DFT results

Crystal  Symmetry  System  Theory  Result
orthorhombic Li5AgCu  Imm2  -  DFT (PBEsol)  volume 15 Å³ per atom
cubic LuWF6  Fm-3m  lattice fixed to that of ScWF6  DFT (PBEsol)  density of states within about 0.2 eV of the Fermi level 1.488 states/eV per atom; elastic constant C11 375.7 GPa; elastic constant C12 30.40 GPa; elastic constant C44 -17.07 GPa
triclinic NiAg2Cu2Ir2  P1  Cm chemical order, 82% hetero-pairs  DFT (PBEsol)  density of states within about 0.4 eV of the Fermi level 1.126 states/eV per atom
monoclinic ZrNbV4  Cm  -  HSE06 hybrid DFT  formation energy 0.0 eV per atom